DFT results

At the DFT-PBE level, Mg2AuAg (space group Fm-3m) (under biaxial strain of +3% in the (111) plane, other dimensions fixed) shows a density of states within about 0.2 eV of the Fermi energy of 0.291 states/eV per atom, a mean carrier speed at the Fermi energy of 12.22 10⁵ m/s and a mean in-plane stress (negative in compression) of 4.456 GPa.
At the DFT-PBE level, VPtS4 (space group P2/m) shows a density of states within about 0.2 eV of the Fermi energy of 0.439 states/eV per atom, an electron spin polarization in an energy window around EF of 68.47 % and a largest atomic spin magnetic moment of 1.503 μB.